| formula | system | theory | remark | result |
|---|---|---|---|---|
| homogeneous gas-phase protolytic reaction between WH3(O)Cl and H2 producing WH4(O) and HCl | - | CCSD(T)//ωB97X-D3(BJ) | the same calculation in ωB97M-V missed its lab check on transition metals' reaction enthalpies | enthalpy change from reactants to products at 298 K 185.8 kJ mol⁻¹ |
| (-111)-oriented hydroxylated monoclinic HfO2 with 2.3 terminal OH per nm² and 2.3 bridging OH per nm² | recoil ejection of OH from the surface, whole OH group kicked along the outward surface normal, 2 O–Hf bonds to the surface, group's O atom 1.22 Å below the topmost atom, 1.31 nm² cell, 0 K | PBEsol on r²SCAN geometries | not checked against measurements | unrelaxed binding energy of OH (cost of removal as a neutral unit, all atoms fixed) 7.07 eV |
| amorphous In-Ga-Zn oxide (In:Ga:Zn = 1:2:1) | O atom (bonded to 1 In, 1 Ga and 1 Zn; 2.82 Å from the defect) at an O vacancy (charge 0; the missing O was bonded to 1 In, 1 Ga and 1 Zn; nearest metals In at 1.3 Å, Ga at 1.7 Å, Zn at 3.2 Å, In at 3.4 Å and Zn at 3.5 Å) | HSE06 on r²SCAN geometries | such values missed their lab check; a learned potential made the glass; includes a lasting rearrangement of the glass | C_Q(¹⁷O) 5.98 MHz |
| bare Cu(100) | surface Cu atom (bonded to 8 Cu, and to F of the adsorbate; 0.1 Å above the adsorbate-free surface's top heavy atom; one of 6 alike) beside reacted SF6 (split into F3S (with no bond to the surface) and 3 × F (on Cu)), coverage 0.99 per nm² | RPBE ΔSCF on r²SCAN+rVV10 geometries | its lab check passed, but had no case like this; other products may be lower | Cu 2p3/2 binding energy (referenced to the Fermi level, calibrated to one measured line) 932.21 eV; Cu 2p3/2 CLS relative to the substrate component -0.60 eV |
| a free-standing (-111) film of 6 cation layers cut from monoclinic (P21/c) Hf0.5Zr0.5O2 | Hf and Zr in alternate planes, with 2 H2O taken up on each face, doped with 2 La for Hf and 1 O vacancy per 44 Å² cell, dopants in the second cation layer at the face with the higher vacuum level before doping | r²SCAN+rVV10 | this method missed its lab check | dopant segregation energy (mid-film reference, negative when segregation is favored) -0.146 eV per La |
| ZnO | carbon interstitial (C(i)), q = +1, 1 unpaired spin, defect density 1e20 cm⁻³, without phonon-carrier scattering | r²SCAN + T-matrix and Boltzmann transport | this method missed its lab check on dopants that give free carriers; the defect's scattering is probably a little low; leaves out scattering by the defect's spin or reorientation; rough, as an atom is too loosely held to be harmonic | mean phonon-defect scattering rate τ⁻¹ at a frequency of 1.5 THz 5.7 ns⁻¹; mean phonon-defect scattering rate τ⁻¹ at a frequency of 2 THz 56 ns⁻¹; mean phonon-defect scattering rate τ⁻¹ at a frequency of 3 THz 71 ns⁻¹; mean phonon-defect scattering rate τ⁻¹ at a frequency of 4 THz 64 ns⁻¹ |
| hydroxylated anatase-phase TiO2 (001), terminal OH site density 4.7 per nm² | reaction O-H* + SiH3(NiPr2) → O-SiH3* + HNiPr2 (first ligand exchange), A = 1.28 nm² per surface cell | HSE06-D3(BJ)//r²SCAN+rVV10 | r2SCAN+rVV10 missed its lab check on barriers; a barrierless path may exist; a higher saddle may lie on the way; the saddle covers only a later part of the step; the saddle covers only part of the step | reverse reaction barrier relative to the adsorbed product state 0.39 eV |
| substitutional As on one Si site 5.3 Å below the Si-terminated ZrSi2(021) surface | axis convention c < a < b | RPBE on rescaled rev-vdW-DF2 geometries | the same calculation in rev-vdW-DF2 missed its lab check on pure metals | E_subst for As replacing Si, with μ(As) = E(AsH3, gas) − (3/2)E(H2, gas) and μ(Si) = E(solid Si) per atom -0.45 eV |
| cubic Sc2O3 | oxygen vacancy defect next to a nitrogen atom occupying an oxygen lattice site (VO–NO), most stable configuration of each charge state | DD-r²SCAN | not checked against measurements | V_rel (q = 0) 2.7 Å³ |
| hydroxylated α-Al2O3(0001) surface with 15.3 bridging OH groups per nm² | C atom (in C4H10O2Sb; bonded to 2 H, O and C; one of 2 alike) of the adsorbed product of the step O-H* + Sb(OEt)3 → O-Sb(OEt)2* + EtOH, surface coverage 0.73 nm⁻² | r²SCAN ΔSCF on r²SCAN+rVV10 geometries | its lab check passed, but had no case like this; the product may have lower forms; less sure, as electrons probably drifted into a level that the hole pulls down | C 1s core ionization energy (relative to the vacuum level of the surface with no adsorbate, calibrated using one experimental peak) 290.42 eV |
| low-density amorphous structure of InGaZnO4 at 5.53 grams per cubic centimetre | In atom (neighbours O at 2.09, 2.15, 2.18, 2.20, 2.25 and 2.26 Å; nearest metal Ga at 2.79 Å; 4.91 Å from the defect) at an O vacancy with one H 2.4 Å away (charge 0; as H on metal; the missing O was bonded to 2 In and 1 Zn; the metals nearest to the vacant site are In at 1.9 Å, In at 2.3 Å, Zn at 2.4 Å, In at 3.2 Å and Zn at 3.3 Å) | LAK on r²SCAN geometries | a learned potential made the glass; this form is never the stable one in HSE06 | s-orbital spin population in the atom's PAW sphere 0.002 electrons; np↑ − np↓ within the atomic PAW sphere 0.000 electrons; d contribution to the atomic spin moment inside the PAW sphere 0.001 electrons |
| an O vacancy in amorphous In-Ga-Zn oxide (In:Ga:Zn = 4:2:3) | 168-atom sample no. 1 | HISS + transition-state theory with r²SCAN prefactors | a learned potential made the glass; not checked against measurements | base-10 logarithm of the defect diffusivity in cm²/s at 100 °C in the +2 charge state -24.7; base-10 logarithm of the defect diffusivity in cm²/s at 200 °C in the +2 charge state -19.5; base-10 logarithm of the defect diffusivity in cm²/s at 300 °C in the +2 charge state -16.1; base-10 logarithm of the defect diffusivity in cm²/s at 400 °C in the +2 charge state -13.7 |
| initially unpassivated ZrN(100) with hydrogen adsorbed to an areal density of 19.1 atoms/nm² | removal of one surface atom as ZrH(g), surface area of 0.84 nm² per cell | r²SCAN+rVV10 | not checked against measurements; a rebuilt layer, which a real surface needn't reach; an upper bound | lowest-energy removal cost among the sites examined, any ligands taken off the surface 8.86 eV |
| Si on Al's site near the interface of amorphous Al2O3 on amorphous SiO2 | 1.7 Å into the amorphous Al2O3 from interface 2, at a site bonded to 4 O | r2SCAN | one site in one model; the glass itself may hold the carrier; includes a wider rearrangement of the stack; not converged with the cell's size; an unsure charge correction; the same calculation in HSE06 missed its lab check | thermodynamic transition level ε(+1/-1) relative to the valence band maximum of amorphous Al2O3 3.59 eV |
| a-InZnO (In:Zn = 2:1) | Zn atom (bonded to 4 O; to 5 O without the defect; 2.64 Å from the defect) at an O vacancy (charge 0; the missing O was bonded to 3 In and 1 Zn; nearest metals In at 1.2 Å, In at 2.2 Å, In at 2.4 Å, Zn at 2.6 Å and In at 3.6 Å) | r2SCAN | not checked against measurements; a learned potential made the glass; it may ionize in a larger cell; with the core hole its sign may differ | Zn 1s XPS binding energy shift (initial-state approximation) referenced to the mean of all Zn sites in the defect-free film -0.01 eV; defect-induced initial-state shift in the Zn 1s binding energy of the same atom 0.24 eV |
| magnesium and germanium co-doped GaN, rocksalt phase, at 4.17% and 4.17% of the cation sites, respectively | cell and ions relaxed to zero stress, single Ga44Mg2Ge2N48 SQS cell | HSE06 on r²SCAN+rVV10 geometries | this method missed its lab check | theoretical E_gap (counting any defect levels) 1.81 eV |